Compound	Symmetry	Case	Method	Mn⁴⁺ R-line energy (r²SCAN+U) [eV]
Zn₂InNbO₆	R3, rhombohedral	ion: Mn4+	r2SCAN+U, scaled to measurement	1.91
Y₂GaTaO₇	Imma, orthorhombic	ion: Mn4+, site: Ga	r2SCAN+U, scaled to measurement	1.85
MgScAlO₄	P2/m, monoclinic	-	r2SCAN+U, scaled to measurement	1.90
wolframite indium orthotantalate	-	-	r2SCAN+U, scaled to measurement	1.77